Simulation summary

GePb<sub>4</sub>C [#156] by vdW-DF-cx → D(E) averaged from about 0.2 eV below to about 0.2 eV above E<sub>F</sub> 0.417 states/eV per atom
CdGa<sub>2</sub>SnO<sub>6</sub> [#187] by DFT-LDA → D(E) averaged from about 0.2 eV below to about 0.2 eV above E<sub>F</sub> 0.104 states/eV per atom
RuCu<sub>2</sub> [#225] by r2SCAN+rVV10 (remark: doubtful) → D(E) averaged from about 0.2 eV below to about 0.2 eV above E<sub>F</sub> 0.414 states/eV per atom, Fermi-surface average of v<sub>F</sub> 2.761 10⁵ m/s, near-E<sub>F</sub> spin polarization -47.11 %
W2CrAlN2 [P4mm] by DFT-LDA → D(E) averaged from about 0.2 eV below to about 0.2 eV above E<sub>F</sub> 0.600 states/eV per atom
MoCoSi [#216], -1% biaxial strain in the (001) plane by GGA-PBEsol → D(E) averaged from about 0.2 eV below to about 0.2 eV above E<sub>F</sub> 1.360 states/eV per atom, Fermi-surface average of v<sub>F</sub> 1.897 10⁵ m/s, near-E<sub>F</sub> spin polarization 27.53 %, largest atomic spin magnetic moment 0.278 Bohr magnetons, strain energy E<sub>s</sub> 3.215 meV atom⁻¹, mean biaxial stress (tension positive) -3.597 GPa
Nd<sub>2</sub>AlGaO<sub>6</sub> [#148] by PW91 → D(E) averaged from about 0.2 eV below to about 0.2 eV above E<sub>F</sub> 3.073 states/eV per atom, near-E<sub>F</sub> spin polarization 100 %, largest atomic spin magnetic moment 3.003 Bohr magnetons
T′-La<sub>2</sub>CuO<sub>4</sub> by PW91 (remark: doubtful) → D(E) averaged from about 0.2 eV below to about 0.2 eV above E<sub>F</sub> 0.113 states/eV per atom
AgCuO<sub>4</sub> [#38], at 2.5 GPa by GGA-PBEsol → D(E) averaged from about 0.2 eV below to about 0.2 eV above E<sub>F</sub> 0.709 states/eV per atom
Si<sub>4</sub>Ge<sub>5</sub>C [#160] by GGA-PBEsol → D(E) averaged from about 0.2 eV below to about 0.2 eV above E<sub>F</sub> 0.058 states/eV per atom
shandite-type Ni<sub>3</sub>Sn<sub>2</sub>S<sub>2</sub>, +3% biaxial strain in the (11-20) plane, other dimensions held by GGA-PBEsol → D(E) averaged from about 0.2 eV below to about 0.2 eV above E<sub>F</sub> 0.544 states/eV per atom, strain energy E<sub>s</sub> 16.23 meV atom⁻¹, mean biaxial stress (tension positive) 5.086 GPa
PdNiB<sub>2</sub> [#31] by revTPSS → D(E) averaged from about 0.2 eV below to about 0.2 eV above E<sub>F</sub> 0.371 states/eV per atom
rock-salt ScSe [#225] by WC → D(E) averaged from about 0.2 eV below to about 0.2 eV above E<sub>F</sub> 0.639 states/eV per atom, Fermi-surface average of v<sub>F</sub> 6.282 10⁵ m/s, direction-averaged Drude plasma frequency 5.854 eV, product of resistivity and electron mean free path, averaged over directions 9.599 10⁻¹⁶ Ω m²
Hf<sub>4</sub>CN<sub>2</sub> [#139] by r2SCAN+rVV10 → D(E) averaged from about 0.2 eV below to about 0.2 eV above E<sub>F</sub> 0.434 states/eV per atom
LiFeP [#129] by vdW-DF2 → D(E) averaged from about 0.2 eV below to about 0.2 eV above E<sub>F</sub> 0.580 states/eV per atom
AlSb<sub>2</sub>AsTe<sub>5</sub> [#156] by rev-vdW-DF2 (remark: doubtful) → D(E) averaged from about 0.2 eV below to about 0.2 eV above E<sub>F</sub> 0.178 states/eV per atom
A15 V<sub>3</sub>Ir [#223] by DFT-LDA → D(E) averaged from about 0.2 eV below to about 0.2 eV above E<sub>F</sub> 0.670 states/eV per atom